Computed values

Crystal, Space group, Method, Result
Ni3C (nickel carbide), "P6322, No. 182", GGA-PBEsol, density of states within about 0.2 eV of the Fermi level 0.646 states/eV per atom; shear modulus (Hill average) 84.20 GPa; Young's modulus (Hill average) 226.3 GPa; elastic constant C11 341.1 GPa; elastic constant C12 195.1 GPa; elastic constant C13 192.9 GPa
InScB2N4, "I-42m, No. 121", r²SCAN, calculated smallest direct gap 2.660 eV